Computed values

## BaB2SnO6 in R-3
HSE06@PBE results
calculated band gap: 5.69 eV

## BaCaTi2O6 in Cmcm, on the lattice of SrCaTi2O6
HSEsol results
calculated band gap: 3.41 eV